monoclinic HfO₂, O-site vacancy, O site with Hf coordination number 4 and average bond distance 2.20 Å, supercell moment 1 μB for charge +1, 0 μB for charge 0, metastable atomic arrangement for charge +1; r2SCAN (remark: this method missed its lab check); trap level Et − Ev (+/0): 2.94 eV; donor ionization energy (+/0): 1.64 eV
vacancy of S in free-standing monolayer WS2 (2H) under 2% biaxial compression; HSE06 (remark: such values missed their lab check); acceptor ionization energy (0/−): 2.08 eV; trap depth Ec − Et (0/−): 0.47 eV; vacuum-aligned ε(0/-1): -3.96 eV